Simulation summary

At the hybrid DFT (HSE06) level, an aluminum atom occupying a gallium lattice site (site 2 of 6) in Ga$_{4}$AsSb$_{3}$ [Cm] (6.25% Al substitution) shows an a-axis length of 14.76 Å, a b of 8.533 Å, a unit cell dimension c of 7.371 Å, an avg. dopant–NN distance (4 neighbors) of 2.586 Å and a change in average atomic volume of 0.051 %. According to DFT (r2SCAN), the HfPtGe(10$\bar{1}$0) surface [P$\bar{6}$2m] (slab thickness = 17.4 Å) has a workfunction of 3.54 eV. According to HISS, a neutral C vacancy (3-fold site) in PbC4O4 [I41/amd] (36-atom cell) has a calculated max. energy gap near E$_{F}$ of 3.906 eV, a calculated E$_{LUMO}$ − E$_{HOMO}$ of 3.906 eV, a total spin magnetic moment of the cell of 2 μ_B and a largest local spin magnetic moment μ$_{spin}$ of 0.737 μ_B. At the MACE-MPA-0 (machine-learned potential) level, ZnCdAs$_{8}$ [P$\bar{1}$] (remark: doubtful: the cell and its end members may not have kept one structure) shows a mixing enthalpy with respect to P21/c CdAs$_{4}$ and P21/c ZnAs$_{4}$ of 2.909 meV/atom.